1. Ti2CN in Cmmm: PBEsol average volume per atom 9.6 Å³ per atom
2. Na2Sn5Bi in I4/mmm: r²SCAN average volume per atom 26.8 Å³ per atom